Computed values

crystal & system & functional & remark & result \\
\hline
free-standing Hf$_{0.5}$Zr$_{0.5}$O$_{2}$ slab (parent phase: antipolar orthorhombic Pbca, orientation: (001), cation layers: 6) & 10.0 x 5.2 x 5.1 Å reference cell for hkl, interleaved Hf and Zr planes, top and bottom surfaces each with 2 HF adsorbed per 53 Å² cell & one-shot HSE06 on r2SCAN+rVV10 orbitals and geometries & this method missed its lab check; sensitive to the arrangement of H; the k-mesh can miss a band edge & ionisation energy (from the bulk band edge, mean of both faces) 8.07 eV \\
Pbcn ZrO$_{2}$ (011) slab in vacuum (12 cation layers) & hkl relative to a 5.0 Å × 5.6 Å × 5.2 Å cell, unpassivated & r2SCAN+rVV10 & not checked against measurements; the Pbcn crystal isn't quite a minimum; it may have no barrier to the lower form; only metastable; the k-mesh can miss a band edge & ionisation energy (mean of both faces) 6.71 eV; electron affinity (mean of both faces) 2.04 eV \\
a free-standing (111) film of 6 cation layers cut from monoclinic (P21/c) Hf0.5Zr0.5O2 & Hf and Zr in alternate planes, bare, doped with 2 La for Hf and 1 O vacancy per 49 Å² cell, dopants in the outermost cation layer & r2SCAN+rVV10 & not checked against measurements; the k-mesh can miss a band edge & ionisation energy (face near the dopants) 6.46 eV; ionisation energy (far face) 7.07 eV; electron affinity (face near the dopants) 2.25 eV; electron affinity (far face) 2.86 eV; calculated band gap (counting any surface states) 4.21 eV \\
a free-standing (111) film of 6 cation layers cut from monoclinic (P21/c) HfO2 & bare, doped with 2 Al for Hf and 1 O vacancy per 49 Å² cell, dopants in the second cation layer & r2SCAN+rVV10 & not checked against measurements; the k-mesh can miss a band edge & ionisation energy (face near the dopants) 7.00 eV; ionisation energy (far face) 7.18 eV; electron affinity (face near the dopants) 2.50 eV; electron affinity (far face) 2.69 eV; calculated band gap (counting any surface states) 4.49 eV \\